DFT results

Compound & Case & Method & Remark & Bader charge of the reacting Pd atom at the transition state [e] & Bader charge of the reacting C atom at the transition state [e] & Bader charge of the reacting F atom at the transition state [e] \\
\hline
bare palladium (111) facet & etch step CF4(g) → CF3 (on 1 Pd) + F (on 3 Pd) (CF4 breaking its C-F bond), 1.05 nm² surface cell & r2SCAN+rVV10 & r2SCAN+rVV10's magnetism here may be an artefact & 0.11 & 2.11 & -0.64 \\